At the GGA-PBE level, ZnO (zinc(II) oxide) (P42/mnm, #136) (remark: doubtful) shows a static permittivity of 10.5. Measurements on ZnO (P63mc) find a static permittivity of 8.2 (infrared value, clamped).